DFT results

With r2SCAN, we obtain for Cu4 Zn4 Zr3 (space group No. 71) an occupation n_4d per Zr atom of 3.5, an occupied Zr 4d band center relative to the Fermi level of -2.07 eV, an occupation n_3d per Cu atom of 9.7, an occupied Cu 3d band center relative to the Fermi level of -3.31 eV, an occupation n_3d per Zn atom of 9.9 and an occupied Zn 3d band center relative to the Fermi level of -7.46 eV.

With r2SCAN, we obtain for Ir1 Nb2 Ru1 (space group No. 123) an occupation n_4d per Nb atom of 4.1, an occupied Nb 4d band center relative to the Fermi level of -2.77 eV, an occupation n_4d per Ru atom of 7.3, an occupied Ru 4d band center relative to the Fermi level of -2.62 eV, an occupation n_5d per Ir atom of 7.9 and an occupied Ir 5d band center relative to the Fermi level of -3.37 eV.

With r2SCAN, we obtain for Hf2 Ni12 P7 (space group No. 174) an occupation n_5d per Hf atom of 3.3, an occupied Hf 5d band center relative to the Fermi level of -3.59 eV, an occupation n_3d per Ni atom of 8.8, an occupied Ni 3d band center relative to the Fermi level of -2.66 eV, an occupation n_3p per P atom of 3.8 and an occupied P 3p band center relative to the Fermi level of -5.83 eV.

Calculations on B2 Nb1 O6 Yb1 (space group No. 148) with r2SCAN yield an occupation n_2p per B atom of 1.0, an occupied B 2p band center relative to the Fermi level of -8.15 eV, an occupation n_2p per O atom of 4.9 and an occupied O 2p band center relative to the Fermi level of -6.46 eV.